{"formula": "InGaZnO4 (amorphous, low density, 5.24 g/cm³)", "case": "O atom (bonded to 2 In and 1 Ga at 1.83 to 2.21 Å), defect-free, quenched sample 7", "xc": "r²SCAN", "remark": "such values missed their lab check; a learned potential made the glass", "oxygen-17 quadrupolar coupling C_Q [MHz]": 5.63, "quadrupole asymmetry parameter η": 0.12}